Simulation summary

Q: What does PET-OMAD-S (machine-learned potential) give for Nb2Pt2S6TeSe in Cm (remark: doubtful: it includes the strain energy of another functional's geometry)?
A: The ΔH_mix relative to NbPtS3Se (Pm) and NbPtS3Te (Pm) is 7.760 meV/atom.